[r2SCAN] fcc Rh Σ9 (221)[1-10] symmetrical tilt grain boundary with Mn impurity, most stable site, one solute atom per 0.87 nm²: closest Mn-Rh separation at the solute atom = 2.67 Å, Bader charge of the Mn solute = 0.92 e, Hirshfeld-projected local moment on the Mn impurity atom = 3.68 μB, Voronoi volume of the Mn solute = 13.8 Å^3
[r2SCAN] Mn at the Rh(111)/TiN(111) coincidence interface with Ti-terminated TiN, most stable site, one solute atom per 1.00 nm², matched at 16:13 surface cells, rotated by 13.9°, TiN strained by -0.4% and -0.4% (remark: an idealized interface, with no sites tried inside the TiN): closest Mn-Rh separation at the solute atom = 2.66 Å, Bader charge of the Mn solute = 0.89 e, Hirshfeld-projected local moment on the Mn impurity atom = 3.74 μB, Voronoi volume of the Mn solute = 13.9 Å^3